Computed values

[r²SCAN+rVV10//rev-vdW-DF2] reaction Ir(C2H4)2(Cp)* → Ir(cyclo[CCHCHCHCH])(C2H4)2* + H* on Ir(211) precovered with 7.7 NH per nm², lateral cell area: 1.82 nm² (remark: the same calculation in rev-vdW-DF2 missed its lab check on clean surfaces' barriers; it binds differently on the clean surface): transition-state energy relative to that on the clean surface, both referenced to the gas phase = 3.91 eV
[r²SCAN on r²SCAN+rVV10 geometries] bare β-Si3N4(0001), B atom (in BF2; bonded to 2 F, and to N of the surface) of reacted BF3 (split into BF2 (on N and Si) and F (on Si)), coverage 0.67 per nm² (remark: the surface is metastable, as it has a lower form; other products may be lower; less sure, as electrons probably drifted into a level that the hole pulls down): atoms-in-molecules (AIM) charge on B with the core vacancy present and its charge counted = 1.85 e, adsorbate Bader electron gain in the core-hole state (overstates charge transfer) = 1.06
[LAK on r²SCAN geometries] a-In-Ga-O (cation ratio In:Ga = 1:2), Ga atom (bonded to 5 O at 1.85 to 2.11 Å) (the higher in coupling of 2 such), undefected host, quenched structure no. 3 (remark: such values missed their lab check; a learned potential made the glass): ⁷¹Ga C_Q = 24.7 MHz
[DD-PBE0 on HSE06 geometries] HfZrO4 (Pc), Mg-H pair (Mg_Hf–H_i), polar orthorhombic phase, Hf and Zr in alternate (001) planes, charge 0, spin 1/2, about C1 symmetry, nucleus: Hf with 7 O at 2.02 to 2.27 Å, 2.27 Å from the atom with the most spin (remark: this charge is never the stable one; the isotropic part lacks core polarization): ¹⁷⁷Hf Fermi contact hyperfine interaction = -14.6 MHz, axial part (A∥ − A_iso)/2 of the ¹⁷⁷Hf hyperfine tensor = -0.57 MHz
[one-shot HSE06 on r²SCAN+rVV10 orbitals and geometries] unsupported (010) nanosheet comprising 6 cationic layers of orthorhombic Pca21-HfO2, polar axis c, 2×1 cell, bare, doped with 1 Ti for Hf per 53 Å² cell, dopants in the outermost cation layer at the face with the higher vacuum level before doping (remark: not checked against measurements; the k-mesh can miss a band edge): ionization potential, face with the higher vacuum level before doping = 8.72 eV, IP (face with the lower vacuum level prior to doping) = 8.89 eV, electron affinity on the side that had the higher vacuum level in the undoped film = 3.14 eV, χ at the face whose vacuum level was lower before doping = 3.31 eV, computed Eg (counting any surface states) = 5.58 eV
[r²SCAN] SiC (P63mc), N_C at the C core of the vacancy-type Frank partial dislocation, 4H polytype, b = 1/4[0001], ξ along ⟨11-20⟩, faulted (0001) plane, lowest-energy core among those searched, 12.3 Å line length per defect (remark: this method missed its lab check in Si): binding energy to the dislocation in charge state +1 (positive = attractive) = 0.82 eV
[PBEsol] wurtzite GaN with As on 2.08% of the anion sites, stress-free, Ga48N47As cell, uniform polarization reversal through the layered hexagonal structure (remark: the same calculation in r2SCAN+rVV10 missed its lab check; real films switch at far lower fields): theoretical intrinsic coercivity from the steepest slope of the polarization-reversal path, forward = 37.1 MV/cm, intrinsic switching field from the maximum slope of the energy path, backward = 37.2 MV/cm
[RPBE//r²SCAN+rVV10] α-cristobalite SiO2(101) terminated by 4.9 non-geminal single silanol groups per nm², reaction O-Hf(C5H5)2Me* + H2O → O-Hf(C5H5)2(OH)* + CH4 (co-reactant's ligand exchange; following O-H* + HfCp2Me2 → O-Hf(C5H5)2Me* + CH4; the grafted Hf is bonded to one O of the surface), lateral cell area of 1.63 nm² (remark: not checked against measurements): binding energy before reaction (negative if bound) = -0.32 eV, energy of the separated products relative to the separated reactants = -1.76 eV, reaction energy from separated reactants to adsorbed products, before desorption = -1.59 eV, desorption energy of the volatile product = -0.17 eV
[TASK on r²SCAN geometries] SnO2 (P42/mnm) with I on 1.04% of the O sites (5.7×10²⁰ cm⁻³), periodic array of neutral dopants, at the undoped r2SCAN lattice, site symmetry m, no spin-orbit coupling (remark: not checked against measurements; another form is close in energy, and other methods may prefer it): computed first moment of the I p gap-state energy referenced to the VBM = 0.28 eV, computed lower bound of the I p defect band in the gap, referenced to the VB edge = 0.27 eV, computed iodine p gap-level top above the VBM = 0.30 eV, occupancy of the I p level in the band gap = 100 %, I-atom weight of the I p gap level = 34 %
[r²SCAN+rVV10//rev-vdW-DF2] reaction W((CH3)3CN)2(N(CH3)2)2* → W(CH3C(CH2)(CH3)N)((CH3)3CN)(N(CH3)2)2* + H* on Si-terminated tetragonal WSi2(112) (remark: this method puts whole depositions too far uphill): reaction energy with each species adsorbed separately = -0.66 eV
[PBEsol on HSE06 geometries] hexagonal La2O3 (P-3m1), Hf on La's site next to a vacancy of La, charge +1, spin 1/2, about C1 symmetry, nucleus: Hf with 6 O at 2.09 to 2.17 Å, part of the defect, 3.99 Å from the atom with the most spin (remark: a lower, rearranged state exists): net spin within the atom's Voronoi cell = 0.000 electrons
[rev-vdW-DF2 on r²SCAN+rVV10 geometries] single Al atom on unsupported pristine trigonal-prismatic (1H) monolayer WSe2 at 4% equibiaxial tensile strain (remark: not checked against measurements; at its deepest site the atom has taken the place of one W, which it pushed off): through-sheet diffusion barrier from the deepest site = 1.40 eV
[optB86b-vdW on r²SCAN geometries] Ta (P42/mnm), diffusion of interstitial Mn (remark: not checked against measurements; activation energies built on it missed their lab check): migration barrier Em (∥ [001]) = 1.34 eV, migration barrier in all three dimensions = 1.35 eV
[PBEsol ΔSCF on r²SCAN+rVV10 geometries] Si0.5Ge0.5(100)-(2×1), with one H on each dimer atom, surface Si atom (bonded to Si and 2 Ge, and to Si of the adsorbate; level with the adsorbate-free surface's top heavy atom) beside the adsorbed product of the step Si-H* + SiH(NMe2)3 → Si-SiH(NMe2)2* + HNMe2, coverage 0.82 per nm² (remark: its lab check passed, but had no case like this; one random arrangement of the alloy; the product may have lower forms): BE(Si 2p3/2) relative to E_vac of the surface prior to adsorption (single-line experimental calibration) = 103.99 eV, Si 2p3/2 BE shift from the substrate signal = -0.09 eV
[LC-ωPBE-D3(BJ)/SMD//B3LYP-D4] the aqueous cleavage of the Si-O bond of Si(OH)2-O in the ring Si(OH)2O(SiH2O)4 (a cluster model of SiO2) by HF2⁻ with NH4⁺, 3 further explicit waters, etchant at 1 mol/L, its parts already together, associative path (remark: this method missed its lab check): Gibbs energy change ΔG for forming the prereaction complex from the separated reactants at 25 °C = 7.2 kJ mol⁻¹, Gibbs free energy change at 25 °C from the separated reactants to transition state 1 (Si-F bond-forming step) = 47.1 kJ mol⁻¹, Gibbs free energy at 25 °C of adduct intermediate Int1 referenced to the infinitely separated reactants = 27.3 kJ mol⁻¹, Gibbs free energy of the second intermediate (adduct) relative to the separated reactants at 25 °C = 32.2 kJ mol⁻¹, TS3 free energy vs. free reactants (Si-O bond rupture, 25 °C) = 43.6 kJ mol⁻¹, free energy of the product complex with respect to the isolated reactants at 25 °C = 16.4 kJ mol⁻¹
[PBEsol on HSE06 geometries] Ge, Bi-vacancy complex (Bi_Ge–Vac_Ge), measured cell parameters, net charge 0, electron spin 1/2, defect symmetry close to Cs (remark: probably depends on the cell's size; sensitive to the k-mesh): N↑ − N↓ summed over all Bi atoms = 0.01 electrons, N↑ − N↓ summed over all Ge atoms = 0.99 electrons